Computed values

Crystal  Symmetry  System  Theory  Remark  Result
clean Si(100)-p(2×2) (buckled dimers) + 5.1 HBr/nm²  -  recoil ejection of SiH2 from the surface, 1.18 nm² cell, 0 K, one simulation of a 6.18 eV kick along the outward normal to the whole SiH2 unit, which is anchored by 2 Si-Si bonds and whose Si sits 2.05 Å below the top atom  r2SCAN molecular dynamics  -  PE gain (t = 139.02 fs) 4.88 eV
adsorbate-free Nb(110) surface  -  ordered monolayer of the thiol C10H5F17S (R-SH → RS* + ½ H2, R = 1H,1H,2H,2H-perfluorodecyl), 3.26 molecules per square nanometre, with 1 in the computational cell  r2SCAN+rVV10 on rev-vdW-DF2 geometries  this kind of calculation missed its lab check; such changes were mostly too negative  work-function modification Δϕ due to the coating 0.00 eV
α-cristobalite SiO2(101) with 4.9 single silanols per nm²  -  band of the O-H stretch of hydrogen-bonded OH bonded to Si (2 modes per cell) at the reacting site before the step Hf-O-H* + AlMe3 → Hf-O-AlMe2* + CH4 (earlier: HfCl4 binds at O-H and loses Cl as HCl, then H2O replaces the grafted group's Cl with OH, releasing HCl (three times)), 1.6 nm² cell  rev-vdW-DF2  -  mean length of the bonds involved in the stretch 0.995 angstrom
bixbyite In2O3  Ia-3, cubic  oxygen interstitial neighboring an oxygen interstitial, charge -2, C1 symmetry, local vibrational mode: the 5th highest of 5  r2SCAN  its lab check passed, but had no case like this; may lie within the host's longitudinal optical band  harmonic wavenumber shift Δν̃ of the doubly ¹⁸O-labeled defect relative to the ¹⁶O/¹⁶O defect -3.9 cm⁻¹
H loss from N(CH3)2* to give CH3NCH2* and H* on the Al-terminated (110) facet of Al3Ti already carrying 11.4 C adatoms per nm²  -  periodic surface cell of 1.4 square nanometres  harmonic transition-state theory on RPBE//rev-vdW-DF2  the surface itself rearranges; the barrier may be too high, as the path starts above the reactants' lowest state; may include a further rebuilding of the surface  log10 kb (s⁻¹ per site, unit coverages) at 300 °C 8.6
InSb (space group F-43m) doped with 4.5×10²⁰ cm⁻³ Ge occupying 3.12% of the In sublattice  -  periodically arranged neutral impurities, cell dimensions from r2SCAN+rVV10 for the undoped crystal, no spin-orbit interaction  HSE06 on r2SCAN geometries  not checked against measurements; the sampled k-points may miss some valleys  Fermi level relative to the conduction band minimum of the undoped host at the same electron concentration with a jellium background 0.973 eV
Si_1 on Os(0001)  -  -  PBEsol  the same calculation in r2SCAN+rVV10 missed its lab check on barriers  lowest hopping diffusion barrier 0.396 eV
amorphous oxide with a metal composition of In:Ga:Zn = 1:3:6  -  O atom (neighbours Zn at 1.89 Å (which has 4 O), Zn at 2.02 Å (4 O), Ga at 2.02 Å (5 O), Zn at 2.03 Å (4 O); 3.12 Å from the defect) at an O vacancy with one H 3.6 Å away (charge -1; as H on metal; the missing O was bonded to 4 Zn; the metals nearest to the vacant site are Zn at 1.6 Å, In at 1.6 Å, Zn at 1.9 Å, Zn at 3.3 Å and Zn at 3.5 Å)  LAK ΔSCF on r2SCAN geometries  not checked against measurements; a learned potential made the glass; metals trap two of the electrons, and in HSE06 such forms are almost never as stable as charge +1; without the cell's charged background, about 0.2 eV higher per unit of positive charge  XPS chemical shift ΔEb of the O 1s level relative to its mean in the defect-free film -0.44 eV
α-PdCl2(110)  -  reaction Pd(hfac)* + Cl* + Hhfac(g) → Pd(hfac)2* + HCl(g) at a top Pd atom (originally bonded to 4 Cl), in-plane supercell area: 1.55 nm2  HSE06-D3(BJ)//r2SCAN+rVV10  not checked against measurements; a state may be metastable  ligand uptake energy (negative = exothermic) 0.80 eV
a-InZnO (In:Zn = 5:1)  -  O atom (bonded to 4 In; 3.64 Å from the defect) at interstitial H (charge -1; as a hydroxyl; nearest metals Zn at 2.4 Å, In at 2.6 Å, In at 2.9 Å, In at 3.0 Å and In at 3.0 Å)  HSE06 on r2SCAN geometries  such values missed their lab check; a learned potential made the glass; the structure isn't a minimum in HSE06; it may ionize in a larger cell; metals trap two of the electrons, and in HSE06 such forms are almost never as stable as charge +1; includes a lasting rearrangement of the glass  ¹⁷O NMR quadrupolar coupling parameter C_Q 0.97 MHz
N2H4* → 2 NH2* on CH2CHCHCH2-precovered Ru(0001) (2.0 CH2CHCHCH2/nm²)  -  periodic surface cell of 1.02 square nanometres  r2SCAN+rVV10//rev-vdW-DF2  not checked against measurements  ΔEr (each adsorbed species calculated separately) -2.04 eV
first-order saddle point on the gas-phase protolysis pathway from Hf(CH3O)(NH2)3 + NH3 to Hf(NH2)4 + CH3OH  -  on the singlet potential energy surface  ωB97X-D3(BJ)  -  H-O distance (forming bond) 1.13 angstrom; H–O Mayer bond order (forming bond) 0.56
bare Mo(100) following bromine adsorption, 7.6 × 10¹⁴ cm⁻² Br added  -  reaction HBr(g) → Br(surface) + 1/2 H2(g), in-plane supercell area: 0.79 nm2  rev-vdW-DF2//r2SCAN+rVV10  r2SCAN+rVV10 missed its lab check; r2SCAN+rVV10's magnetism here may be an artefact  mean reaction energy between zero coverage and this coverage -2.33 eV
InAlP2 (P-4m2) with C on 12.5% of the In sites (1.4×10²¹ cm⁻³)  -  ordered alloy, periodic array of neutral dopants, at the undoped r2SCAN lattice, site symmetry m, no spin-orbit coupling  r2SCAN  not checked against measurements; another form is close in energy, and other methods may prefer it  energy of the conduction valley at 0.21 of the way from Γ to Z relative to the band edge in the undoped host 0.134 eV; shift on doping of the conduction valley located 0.21 of the way from Γ to Z relative to the conduction band minimum 0.002 eV; conduction valley energy at R relative to the CB edge, undoped host 0.267 eV
TiSi  Pnma, orthorhombic  bound Ar–vacancy pair, with the vacancy on the Si site,, Ar with 5 Ti and 2 Si neighbors  r2SCAN  not checked against measurements; the small cell strains the interstitial, raising its energy  binding energy of interstitial argon to the vacancy excluding ZPE (positive for attraction) 5.94 eV; vacancy trapping energy of interstitial argon with zero-point correction (positive when trapping is favorable) 5.95 eV
Al(N(CH3)2)2(Me-amd) adsorbed on Al-terminated NiAl(100)  -  Me-amd: N,N'-dimethylacetamidinate  r2SCAN+rVV10//rev-vdW-DF2  the same calculation in rev-vdW-DF2 missed its lab check on binding energies  harmonic Gibbs free energy of adsorption at 10 Pa and 200 °C -2.49 eV; harmonic Gibbs free energy of adsorption at 10 Pa and 300 °C -2.10 eV; harmonic Gibbs free energy of adsorption at 10 Pa and 400 °C -1.72 eV